DFT results

Formula  Space group  Theory  Result
HfTaSe4  P-3m1  rev-vdW-DF2  DOS within ~0.4 eV of E$_{F}$ 0.360 states/eV per atom
NaYF$_{4}$ (sodium yttrium tetrafluoride)  R$\bar{3}$m  PBE  computed bandgap 7.18 eV